First-principles data

With r2SCAN, we obtain for a neutral P vacancy in Y4SnPTe2 (P2/m) (32-atom cell, from the pure elements) an E_form of 4.6 eV.
Calculations on neutral interstitial Y in monoclinic Y6SbTe3S2 (#12) (36-site supercell, all Δμ = 0 relative to the elemental phases) with HSE06 (remark: doubtful: it includes the strain energy of another functional's geometry) yield an E_form of 4.1 eV.